gas-phase dissociative ionization e⁻ + MgCpPh → MgPh + Cp⁺ + 2 e⁻ / ωB97M-V//ωB97X-D3(BJ) (remark: not checked against measurements) / thermodynamic energy threshold E$_{thr}$ at 0 K: 11.97 eV
3C-SiC (#216), cobalt replacing silicon, net spin 0 μB at charge +1 and 1 μB at charge 0 / HISS (remark: such values missed their lab check) / relaxation energy in charge state +1, from the equilibrium geometry of charge state 0: 0.30 eV / Huang–Rhys S of the final charge state +1 after a vertical transition at the geometry of charge state 0: 4.7 / effective phonon energy at charge +1, +1/0 configuration coordinate: 56 meV / relaxation energy in charge state 0, from the equilibrium geometry of charge state +1: 0.32 eV / Huang–Rhys S of the final charge state 0 after a vertical transition at the geometry of charge state +1: 4.7 / effective phonon energy at charge 0, +1/0 configuration coordinate: 60 meV